DFT results

r²SCAN gives ZrSiTe (P4/nmm) a superconducting critical temperature T_c at μ* = 0.10 of 0.00 K and a superconducting critical temperature T_c at μ* = 0.16 of 0.00 K.

PBEsol + spin-orbit coupling gives ZrTe4 (P4/mcc) a superconducting critical temperature T_c at μ* = 0.10 of 0.00 K and a superconducting critical temperature T_c at μ* = 0.16 of 0.00 K.

r²SCAN predicts that Ti7TaC8 (Fm-3m) has a superconducting critical temperature T_c at μ* = 0.10 of 0.21 K and a superconducting critical temperature T_c at μ* = 0.16 of 0.00 K.

r²SCAN gives Y4Ag3Al (P4/mmm) a superconducting critical temperature T_c at μ* = 0.10 of 0.85 K and a superconducting critical temperature T_c at μ* = 0.16 of 0.21 K.

r²SCAN gives L10 AgAu (P4/mmm) a superconducting critical temperature T_c at μ* = 0.10 of 0.00 K and a superconducting critical temperature T_c at μ* = 0.16 of 0.00 K.

r²SCAN predicts that NbPd8 (I4/mmm) has a superconducting critical temperature T_c at μ* = 0.10 of 0.00 K and a superconducting critical temperature T_c at μ* = 0.16 of 0.00 K.

PBEsol + spin-orbit coupling gives In2Te (P-3m1) a superconducting critical temperature T_c at μ* = 0.10 of 1.7 K and a superconducting critical temperature T_c at μ* = 0.16 of 0.70 K.

r²SCAN gives Nb5Ge (Cmmm) a superconducting critical temperature T_c at μ* = 0.10 of 3.3 K and a superconducting critical temperature T_c at μ* = 0.16 of 1.3 K.

r²SCAN gives YPd2Ge2 (I4/mmm) a superconducting critical temperature T_c at μ* = 0.10 of 1.6 K and a superconducting critical temperature T_c at μ* = 0.16 of 0.51 K.

r²SCAN gives YGe2 (Cmmm) a superconducting critical temperature T_c at μ* = 0.10 of 2.3 K and a superconducting critical temperature T_c at μ* = 0.16 of 0.98 K.

r²SCAN gives MoRu3 (P-6m2) a superconducting critical temperature T_c at μ* = 0.10 of 11 K and a superconducting critical temperature T_c at μ* = 0.16 of 6.6 K.

r²SCAN gives Mg8Rh4B (Fd-3m) a superconducting critical temperature T_c at μ* = 0.10 of 0.62 K and a superconducting critical temperature T_c at μ* = 0.16 of 0.00 K.

PBEsol + spin-orbit coupling gives LaAuIn (P-62m) a superconducting critical temperature T_c at μ* = 0.10 of 0.00 K and a superconducting critical temperature T_c at μ* = 0.16 of 0.00 K.

PBEsol + spin-orbit coupling predicts that TaV2 Laves phase (Fd-3m) has a superconducting critical temperature T_c at μ* = 0.10 of 7.1 K and a superconducting critical temperature T_c at μ* = 0.16 of 3.4 K.

r²SCAN gives ScRu6P4 (P-6m2) a superconducting critical temperature T_c at μ* = 0.10 of 1.6 K and a superconducting critical temperature T_c at μ* = 0.16 of 0.34 K.

r²SCAN predicts that ZrPd2 (I4/mmm) has a superconducting critical temperature T_c at μ* = 0.10 of 0.00 K and a superconducting critical temperature T_c at μ* = 0.16 of 0.00 K.

PBEsol + spin-orbit coupling gives Ta (Im-3m) a superconducting critical temperature T_c at μ* = 0.10 of 9.4 K and a superconducting critical temperature T_c at μ* = 0.16 of 6.2 K.

r²SCAN gives B2 ScRh (Pm-3m) a superconducting critical temperature T_c at μ* = 0.10 of 0.00 K and a superconducting critical temperature T_c at μ* = 0.16 of 0.00 K.

PBEsol + spin-orbit coupling predicts that Sc2AsTe (R-3m) has a superconducting critical temperature T_c at μ* = 0.10 of 0.00 K and a superconducting critical temperature T_c at μ* = 0.16 of 0.00 K.

r²SCAN predicts that Ca2Pd2Ag (Immm) has a superconducting critical temperature T_c at μ* = 0.10 of 0.00 K and a superconducting critical temperature T_c at μ* = 0.16 of 0.00 K.

r²SCAN gives Y4Sb3Te (Pmmm) a superconducting critical temperature T_c at μ* = 0.10 of 0.00 K and a superconducting critical temperature T_c at μ* = 0.16 of 0.00 K.

PBEsol + spin-orbit coupling predicts that rock-salt ThP has a superconducting critical temperature T_c at μ* = 0.10 of 0.13 K and a superconducting critical temperature T_c at μ* = 0.16 of 0.00 K.

PBEsol + spin-orbit coupling gives TaPt2 (Cmcm) a superconducting critical temperature T_c at μ* = 0.10 of 0.28 K and a superconducting critical temperature T_c at μ* = 0.16 of 0.00 K.

PBEsol + spin-orbit coupling predicts that Sc6Te2S (C2/m) has a superconducting critical temperature T_c at μ* = 0.10 of 0.00 K and a superconducting critical temperature T_c at μ* = 0.16 of 0.00 K.